We ran PBEsol+DMFT on L12 CrPt3 (Pm-3m) and found that its maximum long-time d-shell magnetic moment in the paramagnetic phase is 3.358 μ_B and its max. d-shell μ_inst is 3.642 μ_B.

We ran BEEF-vdW on Ba3SrIr4 (Pm) and found that its D(E) averaged from about 0.4 eV below to about 0.4 eV above EF is 0.621 states/eV per atom and its energy relative to the composition-weighted average of BaIr and SrIr in their Pnma forms is 3.699 meV/atom.